Calculated properties

BeCdO2 (#122), at p = 12 GPa by r2SCAN+D3(BJ)-ATM (remark: without LO-TO splitting) -> top zone-centre optical mode 805 cm-1
MgPt2Al (#139), constrained to the MgPt2In lattice by HSE06 hybrid DFT (remark: without LO-TO splitting) -> top zone-centre optical mode 300 cm-1
La2PdSi3 (#25), +1% equibiaxial strain in (001) by PET-MAD-S 1.6 (machine-learned potential) (remark: without LO-TO splitting) -> top zone-centre optical mode 380 cm-1
Bi4Te3S3 (Pmn21), +2.25% shear strain between [010] and [100] by r2SCAN+D3(BJ) (remark: without LO-TO splitting) -> top zone-centre optical mode 279 cm-1
CaCd2ZnTe4 (#160) by PET-MAD-S 1.6 (machine-learned potential) (remark: without LO-TO splitting) -> top zone-centre optical mode 225 cm-1
LiPd2Sn (#225) by DFT (PBEsol) (remark: without LO-TO splitting) -> top zone-centre optical mode 358 cm-1
Sc2TeSe3 (#115) by DFT-LDA (remark: without LO-TO splitting) -> top zone-centre optical mode 229 cm-1
Cd2SiTe4 (#121) by r2SCAN+D4 (remark: without LO-TO splitting) -> top zone-centre optical mode 363 cm-1
BaMgAs2 (#187) by vdW-DF3-opt1 (remark: without LO-TO splitting) -> top zone-centre optical mode 237 cm-1
Mg2CuGaSe4 (I-42m), +0.8% uniaxial strain along [110] by r2SCAN meta-GGA (remark: without LO-TO splitting) -> top zone-centre optical mode 302 cm-1
Cu2P (Fm-3m) by SG4 (remark: without LO-TO splitting) -> top zone-centre optical mode 299 cm-1
high-temperature tetragonal niobium oxyphosphate, +1.6% (100) biaxial strain, out-of-plane dimension fixed by SevenNet-0+D3(BJ) (machine-learned potential) (remark: without LO-TO splitting) -> top zone-centre optical mode 1082 cm-1